Task: estimate the r²SCAN+rVV10 result for Sb2Te3 [R-3m] (tetradymite structure, in tension along [10-10], other stresses relaxed) (remark: past the first instability in r2SCAN+rVV10).
Answer: transverse strain ε_[1̄21̄0] under an applied tensile strain of 20% -3.8 %, transverse strain ε_[1̄21̄0] under an applied tensile strain of 22.5% -3.9 %, transverse strain ε_[1̄21̄0] under an applied tensile strain of 23.5% -4.0 %, transverse strain ε_[1̄21̄0] under an applied tensile strain of 25% -4.1 % and transverse strain ε_[1̄21̄0] under an applied tensile strain of 27.5% -4.2 %

Task: estimate the DFT-r2SCAN result for an ordered substitutional alloy with Zn occupying 1/16 of the W sites in W [#229] (neutral W₁₅Zn supercell, space group Pm-3m, uniaxial tension along [100], transverse stresses relaxed).
Answer: transverse strain ε_[010] under an applied tensile strain of 1% -0.3 %, transverse strain ε_[010] under an applied tensile strain of 2.5% -0.7 %, transverse strain ε_[010] under an applied tensile strain of 5% -1.4 %, transverse strain ε_[010] under an applied tensile strain of 7.5% -2.2 %, transverse strain ε_[010] under an applied tensile strain of 10% -3.0 % and transverse strain ε_[010] under an applied tensile strain of 12.5% -3.9 %

Task: estimate the DFT-r2SCAN result for FLi [#225] (tensile axis ∥ [111], all other σ_ij = 0).
Answer: transverse strain ε_[11̄0] under an applied tensile strain of 1% -0.2 %, transverse strain ε_[11̄0] under an applied tensile strain of 2.5% -0.4 %, transverse strain ε_[11̄0] under an applied tensile strain of 5% -0.7 %, transverse strain ε_[11̄0] under an applied tensile strain of 7.5% -0.9 %, transverse strain ε_[11̄0] under an applied tensile strain of 10% -1.0 % and transverse strain ε_[11̄0] under an applied tensile strain of 12.5% -1.0 %

Q: What does DFT-r2SCAN give for InAs [F-43m] (under a constant hydrostatic pressure of 4 GPa, in tension along [111], other stresses relaxed, stress and strain counted from the hydrostatic state)?
A: The lateral strain ε_lat normal to the plane containing the load axis and [11̄0] at 25% longitudinal tensile strain is -3.2 %.

Q: What does DFT-r2SCAN give for B₂Hf [#191] (structure type AlB₂, tensile axis ∥ [0001], other σ_ij = 0)?
A: The lateral strain ε_lat normal to the plane containing the load axis and [21̄1̄0] at 1% longitudinal tensile strain is -0.2 %, the lateral strain ε_lat normal to the plane containing the load axis and [21̄1̄0] at 2.5% longitudinal tensile strain is -0.4 %, the lateral strain ε_lat normal to the plane containing the load axis and [21̄1̄0] at 5% longitudinal tensile strain is -0.8 %, the lateral strain ε_lat normal to the plane containing the load axis and [21̄1̄0] at 7.5% longitudinal tensile strain is -1.1 %, the lateral strain ε_lat normal to the plane containing the load axis and [21̄1̄0] at 10% longitudinal tensile strain is -1.5 % and the lateral strain ε_lat normal to the plane containing the load axis and [21̄1̄0] at 12.5% longitudinal tensile strain is -1.7 %.

Q: What does DFT-r2SCAN give for Mo5Si3 [I4/mcm] (W5Si3-type structure, in tension along [110], other stresses relaxed)?
A: The lateral strain ε_lat normal to the plane containing the load axis and [001] at 1% longitudinal tensile strain is -0.3 %, the lateral strain ε_lat normal to the plane containing the load axis and [001] at 2.5% longitudinal tensile strain is -0.7 %, the lateral strain ε_lat normal to the plane containing the load axis and [001] at 5% longitudinal tensile strain is -1.3 %, the lateral strain ε_lat normal to the plane containing the load axis and [001] at 7.5% longitudinal tensile strain is -2.0 % and the lateral strain ε_lat normal to the plane containing the load axis and [001] at 10% longitudinal tensile strain is -2.7 %.

Q: What does DFT-r2SCAN give for CeO2 [Fm-3m] (fluorite-type structure, in tension along [100], other stresses relaxed) (remark: run without spin, though a magnetic state lies lower at the highest stress; past the first instability in r2SCAN)?
A: The lateral strain ε_lat normal to the plane containing the load axis and [010] at 37.5% longitudinal tensile strain is -3.3 %, the lateral strain ε_lat normal to the plane containing the load axis and [010] at 40% longitudinal tensile strain is -3.1 %, the lateral strain ε_lat normal to the plane containing the load axis and [010] at 42.5% longitudinal tensile strain is -3.0 %, the lateral strain ε_lat normal to the plane containing the load axis and [010] at 45% longitudinal tensile strain is -2.8 %, the lateral strain ε_lat normal to the plane containing the load axis and [010] at 47.5% longitudinal tensile strain is -2.6 % and the lateral strain ε_lat normal to the plane containing the load axis and [010] at 50% longitudinal tensile strain is -2.4 %.

Q: What does DFT-r2SCAN give for MoP [#187] (structure type WC, tensile axis ∥ [0001], other σ_ij = 0)?
A: The lateral strain ε_lat normal to the plane containing the load axis and [21̄1̄0] at 15% longitudinal tensile strain is -4.9 %.